DFT results

| compound | space group | method | Drude plasma energy ħΩ_p [eV] | RMS Fermi velocity [×10⁵ m/s] | figure of merit ρ_0λ [×10⁻¹⁶ Ω m²] | plasma frequency along the direction where it is lowest [eV] | largest intraband plasma frequency [eV] | figure of merit ρλ along the optimal transport axis [×10⁻¹⁶ Ω m²] |
|---|---|---|---|---|---|---|---|---|
| LaNiAl | Pnma | r²SCAN | 2.07 | 3.29 | 42.5 | 1.59 | 2.44 | 33.2 |